DFT results

clean α-Al₂O₃(0001) surface, surface O atom (bonded to 3 Al, and to Zn of the adsorbate; 0.2 Å below the adsorbate-free surface's top heavy atom) beside intact adsorbed ZnEt2, adsorbate coverage of 0.73 per nm²
functional: PBEsol ΔSCF on r2SCAN+rVV10 geometries
remark: its lab check passed, but had no case like this; at best metastable, as a reacted form is lower
core-level O 1s binding energy (from the vacuum level of the adsorbate-free surface, calibrated to one measured line): 536.04 eV
core-level O 1s binding-energy shift (relative to the substrate's own line): 0.58 eV

hydroxylated α-cristobalite SiO₂(101) (single silanols, 4.9 OH/nm²), surface O atom (bonded to H and Si, and to Zr of the adsorbate; level with the adsorbate-free surface's top heavy atom) beside the adsorbed product of the step O-Zr(C5H5)(NMe2)2* + H → O-Zr(C5H5)(NMe2)* + HNMe2 (earlier: ZrCp(NMe2)3 binds at O-H and loses NMe2 as HNMe2), adsorbate coverage of 0.61 per nm²
functional: HSE06 ΔSCF on r2SCAN+rVV10 geometries
remark: its lab check passed, but had no case like this; the product may have lower forms; less sure, as electrons probably drifted into a level that the hole pulls down
core-level O 1s binding energy (from the vacuum level of the adsorbate-free surface, calibrated to one measured line): 539.24 eV
core-level O 1s binding-energy shift (relative to the substrate's own line): 1.29 eV

hydroxylated monoclinic ZrO₂ (001) facet with 7.5 μ-OH groups per nm², surface O atom (bonded to H and 2 Zr; level with the surface's top heavy atom; one of 4 alike)
functional: PBEsol ΔSCF on r2SCAN+rVV10 geometries
remark: its lab check passed, but had no case like this
core-level O 1s binding energy (from the vacuum level, calibrated to one measured line): 536.27 eV
core-level O 1s binding-energy shift (relative to the substrate's own line): 1.13 eV

(-111)-oriented monoclinic HfO₂ after surface hydroxylation (2.3 × 10¹⁴ terminal and 2.3 × 10¹⁴ bridging OH groups/cm²), O atom (in C6H18HfN3O3; bonded to 2 O) of the adsorbed product of the step O-Hf(NMe2)3* + O3 → O-Hf(NMe2)2(NMeCH2-OOOH)* (earlier: Hf(NMe2)4 binds at O-H and loses NMe2 as HNMe2), adsorbate coverage of 0.76 per nm²
functional: PBEsol ΔSCF on r2SCAN+rVV10 geometries
remark: its lab check passed, but had no case like this; the product may have lower forms; less sure, as electrons probably drifted into a level that the hole pulls down
core-level O 1s binding energy (from the vacuum level of the adsorbate-free surface, calibrated to one measured line): 539.34 eV
core-level O 1s binding-energy shift (relative to the substrate's own line): 3.99 eV

bare Ru(0001) slab, O atom (in C5O5W; bonded to C, and to Ru of the surface; O-C 1.25 Å, O-surface Ru 2.16 Å) of reacted W(CO)6 (split into C5O5W (on Ru) and CO (on Ru)), adsorbate coverage of 0.99 per nm²
functional: r2SCAN ΔSCF on r2SCAN+rVV10 geometries
remark: its lab check passed, but had no case like this; other products may be lower
core-level O 1s binding energy (from the Fermi level, calibrated to one measured line): 530.61 eV

(0001) face of wurtzite-structure ZnO after hydroxylation, carrying 5.6 OH bridges per nm², surface O atom (bonded to H and Zn; accepting 2 H bonds from O; 0.6 Å above the adsorbate-free surface's top heavy atom) beside intact adsorbed EtOH, adsorbate coverage of 0.92 per nm²
functional: r2SCAN ΔSCF on r2SCAN+rVV10 geometries
remark: the slab has an unscreened polarization field; the slab's own field lowers the top's lines by roughly 0.2 eV against the substrate's; at best metastable, as a reacted form is lower; a bond of the surface opens
core-level O 1s binding energy (from the vacuum level of the adsorbate-free surface, calibrated to one measured line): 534.93 eV
core-level O 1s binding-energy shift (relative to the substrate's own line): 1.65 eV
initial-state part of the O 1s shift (relative to the substrate's own line): 0.22 eV

clean CoSi₂(111) surface with Si–Co–Si trilayer termination, O atom (bonded to C; one of 3 alike) of intact adsorbed Co(CO)3(NO), adsorbate coverage of 0.91 per nm²
functional: PBEsol ΔSCF on r2SCAN+rVV10 geometries
remark: its lab check passed, but had no case like this; at best metastable, as a reacted form is lower
core-level O 1s binding energy (from the Fermi level, calibrated to one measured line): 532.88 eV

bare RuAl (110) substrate, O atom (bonded to C; one of 2 alike) of intact adsorbed Cr(CO)6, adsorbate coverage of 1.00 per nm²
functional: PBEsol ΔSCF on r2SCAN+rVV10 geometries
remark: its lab check passed, but had no case like this; at best metastable, as a reacted form is lower; a charge-transfer final state, so the main line may lie higher
core-level O 1s binding energy (from the Fermi level, calibrated to one measured line): 532.07 eV